Calculated properties

optB88-vdW run on BaSr₈Ca₄ (I4/m), (100) surface plane, 22.1 Å film (remark: doubtful: it includes the strain energy of another functional's geometry) finished: surface energy = 0.47 J/m2